{"compound": "rhombohedral La₄Ba₃O₉", "space_group": "R3", "method": "DFT-r2SCAN", "remark": "signs depend on the cell's orientation", "piezoelectric modulus e11 [C/m²]": 0.17, "piezoelectric modulus e14 [C/m²]": 0.13, "piezoelectric modulus e15 [C/m²]": -0.20, "piezoelectric modulus e22 [C/m²]": 0.01, "piezoelectric modulus e31 [C/m²]": 0.04, "piezoelectric modulus e33 [C/m²]": -0.97}
{"compound": "monoclinic Y₁₃La₃O₂₄", "space_group": "C2", "method": "DFT-r2SCAN", "remark": "signs depend on the cell's orientation", "piezoelectric modulus e34 [C/m²]": 0.05, "piezoelectric modulus e36 [C/m²]": 0.00}
{"compound": "tetragonal GaCd₂AgSe₄", "space_group": "I4̄2m", "method": "r2SCAN+rVV10 and r2SCAN", "remark": "signs depend on the cell's orientation", "piezoelectric modulus e14 [C/m²]": -0.25, "piezoelectric modulus e36 [C/m²]": -0.13}
{"compound": "monoclinic Au₂BaGeSe₂S₂", "space_group": "C2", "method": "r2SCAN+rVV10 and r2SCAN", "remark": "signs depend on the cell's orientation", "piezoelectric modulus e14 [C/m²]": 0.12, "piezoelectric modulus e16 [C/m²]": 0.07, "piezoelectric modulus e21 [C/m²]": -0.12, "piezoelectric modulus e22 [C/m²]": -0.08, "piezoelectric modulus e23 [C/m²]": 0.10, "piezoelectric modulus e25 [C/m²]": 0.11}
{"compound": "Ga3AlP4", "space_group": "I-42m", "method": "DFT-r2SCAN", "remark": "signs depend on the cell's orientation", "piezoelectric modulus e14 [C/m²]": 0.10, "piezoelectric modulus e36 [C/m²]": 0.10}
{"compound": "monoclinic Al₃YN₄", "space_group": "Cm", "method": "DFT-r2SCAN", "remark": "signs depend on the cell's orientation", "piezoelectric modulus e11 [C/m²]": -0.63, "piezoelectric modulus e12 [C/m²]": 0.30, "piezoelectric modulus e13 [C/m²]": 0.15, "piezoelectric modulus e15 [C/m²]": -1.02, "piezoelectric modulus e24 [C/m²]": 0.67, "piezoelectric modulus e26 [C/m²]": 0.15}
{"compound": "cubic ordered Mg₀.₇₅Zn₀.₂₅S", "space_group": "P4̄3m", "method": "DFT-r2SCAN", "remark": "signs depend on the cell's orientation", "piezoelectric modulus e14 [C/m²]": 0.27}
{"compound": "InP3O9", "space_group": "Cc", "method": "DFT-r2SCAN", "remark": "signs depend on the cell's orientation", "piezoelectric modulus e31 [C/m²]": 0.05, "piezoelectric modulus e32 [C/m²]": -0.11, "piezoelectric modulus e33 [C/m²]": 0.17, "piezoelectric modulus e35 [C/m²]": 0.12}
{"compound": "Ru2AsP3", "space_group": "Pm", "method": "DFT-r2SCAN", "remark": "signs depend on the cell's orientation", "piezoelectric modulus e11 [C/m²]": -0.09, "piezoelectric modulus e12 [C/m²]": 0.05, "piezoelectric modulus e13 [C/m²]": 0.03, "piezoelectric modulus e15 [C/m²]": 0.02, "piezoelectric modulus e24 [C/m²]": -0.05, "piezoelectric modulus e26 [C/m²]": -0.11}
{"compound": "tetragonal SnMnZnO₄", "space_group": "P4₁22", "method": "r2SCAN+U and HSE06", "remark": "signs depend on the cell's orientation", "piezoelectric modulus e14 [C/m²]": 0.09}
{"compound": "MgCdZn2O4", "space_group": "I-42m", "method": "DFT-r2SCAN", "remark": "signs depend on the cell's orientation", "piezoelectric modulus e14 [C/m²]": 0.87, "piezoelectric modulus e36 [C/m²]": 0.83}
{"compound": "rhombohedral ZrMg₂BiO₆", "space_group": "R3", "method": "r2SCAN and HSE06", "remark": "signs depend on the cell's orientation", "piezoelectric modulus e11 [C/m²]": 0.06, "piezoelectric modulus e14 [C/m²]": -0.25, "piezoelectric modulus e15 [C/m²]": -0.47, "piezoelectric modulus e22 [C/m²]": -0.20, "piezoelectric modulus e31 [C/m²]": 0.73, "piezoelectric modulus e33 [C/m²]": 0.70}
{"compound": "AgInTeSe", "space_group": "Cc", "method": "r2SCAN+rVV10 and r2SCAN", "remark": "signs depend on the cell's orientation", "piezoelectric modulus e31 [C/m²]": -0.08, "piezoelectric modulus e32 [C/m²]": 0.11, "piezoelectric modulus e33 [C/m²]": 0.01, "piezoelectric modulus e35 [C/m²]": 0.04}
{"compound": "YScSi2O7", "space_group": "C2", "method": "DFT-r2SCAN", "remark": "signs depend on the cell's orientation", "piezoelectric modulus e34 [C/m²]": 0.64, "piezoelectric modulus e36 [C/m²]": -0.23}
{"compound": "orthorhombic NiNa₂O₂", "space_group": "Cmc2₁", "method": "r2SCAN+U", "remark": "signs depend on the cell's orientation", "piezoelectric modulus e15 [C/m²]": -0.15, "piezoelectric modulus e24 [C/m²]": -0.09, "piezoelectric modulus e31 [C/m²]": 0.07, "piezoelectric modulus e32 [C/m²]": 0.27, "piezoelectric modulus e33 [C/m²]": -0.20}
{"compound": "PbZr3O8", "space_group": "I-42m", "method": "DFT-r2SCAN", "remark": "signs depend on the cell's orientation", "piezoelectric modulus e14 [C/m²]": 2.46, "piezoelectric modulus e36 [C/m²]": 2.33}
{"compound": "BaAg2GeTeS3", "space_group": "P1", "method": "r2SCAN+rVV10 and r2SCAN", "remark": "signs depend on the cell's orientation", "piezoelectric modulus e31 [C/m²]": 0.30, "piezoelectric modulus e32 [C/m²]": 0.04, "piezoelectric modulus e33 [C/m²]": 0.57, "piezoelectric modulus e34 [C/m²]": 0.05, "piezoelectric modulus e35 [C/m²]": -0.05, "piezoelectric modulus e36 [C/m²]": 0.33}
{"compound": "trigonal IrCoLaO₆", "space_group": "P312", "method": "r2SCAN+U and HSE06", "remark": "signs depend on the cell's orientation", "piezoelectric modulus e14 [C/m²]": -0.47, "piezoelectric modulus e22 [C/m²]": -0.08}
{"compound": "monoclinic BiTeO₄", "space_group": "C2", "method": "DFT-r2SCAN", "remark": "signs depend on the cell's orientation", "piezoelectric modulus e14 [C/m²]": 1.35, "piezoelectric modulus e16 [C/m²]": -2.97, "piezoelectric modulus e21 [C/m²]": -0.98, "piezoelectric modulus e22 [C/m²]": -1.31, "piezoelectric modulus e23 [C/m²]": -0.87, "piezoelectric modulus e25 [C/m²]": -0.25}
{"compound": "tetragonal ScGe₂TaO₈", "space_group": "I4̄m2", "method": "DFT-r2SCAN", "remark": "signs depend on the cell's orientation", "piezoelectric modulus e15 [C/m²]": -0.62, "piezoelectric modulus e31 [C/m²]": -0.24}
{"compound": "monoclinic ordered WSe₀.₅S₁.₅", "space_group": "Pm", "method": "r2SCAN+rVV10 and r2SCAN", "remark": "signs depend on the cell's orientation", "piezoelectric modulus e11 [C/m²]": 0.34, "piezoelectric modulus e12 [C/m²]": -0.35, "piezoelectric modulus e13 [C/m²]": 0.00, "piezoelectric modulus e15 [C/m²]": -0.01, "piezoelectric modulus e24 [C/m²]": -0.01, "piezoelectric modulus e26 [C/m²]": -0.34}
{"compound": "monoclinic Hg₃K₂Ge₂S₈", "space_group": "C2", "method": "r2SCAN+rVV10 and r2SCAN", "remark": "signs depend on the cell's orientation", "piezoelectric modulus e34 [C/m²]": 0.10, "piezoelectric modulus e36 [C/m²]": 0.03}
{"compound": "LiScP2O7", "space_group": "P21", "method": "DFT-r2SCAN", "remark": "signs depend on the cell's orientation", "piezoelectric modulus e14 [C/m²]": 0.10, "piezoelectric modulus e16 [C/m²]": 0.09, "piezoelectric modulus e21 [C/m²]": 0.24, "piezoelectric modulus e22 [C/m²]": 0.10, "piezoelectric modulus e23 [C/m²]": 0.12, "piezoelectric modulus e25 [C/m²]": 0.01}
{"compound": "KBa2P5O15", "space_group": "Pc", "method": "DFT-r2SCAN", "remark": "signs depend on the cell's orientation", "piezoelectric modulus e31 [C/m²]": 0.09, "piezoelectric modulus e32 [C/m²]": -0.08, "piezoelectric modulus e33 [C/m²]": -0.31, "piezoelectric modulus e35 [C/m²]": -0.02}